With r²SCANh, we obtain for tetragonal Cd8Mg7P32Si16Sn [P-4] a formation energy from the elements of -0.37 eV/atom. Calculations on monoclinic B3Ni4 [P21/c] with DFT-r2SCAN yield a bulk elastic modulus of 244 GPa.